Simulation summary

| Compound | Symmetry | Functional | Result |
|---|---|---|---|
| Na3AlCr2Se6 (sodium aluminum chromium selenide) | C2/m | r2SCAN shifted to the HSE06 gap | refractive index at 589 nm normal to the ab plane 2.81; refractive index for 589 nm light polarised parallel to the a-axis 3.37; RI at 589 nm (along b) 3.38 |
| SrSnS2 (strontium tin sulfide) | Pmn2_1 | r2SCAN+rVV10 shifted to the HSE06 gap | refractive index for 589 nm light polarised parallel to the a-axis 3.58; RI at 589 nm (along b) 3.03; c-axis refractive index at 589 nm 3.43 |
| FrNa2Be6(BO3)5 | C2 | r2SCAN shifted to the HSE06 gap | refractive index at 589 nm for light polarized at 25° to a 1.55; RI at 589 nm (along b) 1.56; 589 nm refractive index for polarization 38° off the c-axis 1.59 |
| Sr2La2O5 | Cmce | r2SCAN shifted to the HSE06 gap | refractive index for 589 nm light polarised parallel to the a-axis 2.01; RI at 589 nm (along b) 2.05; c-axis refractive index at 589 nm 2.04 |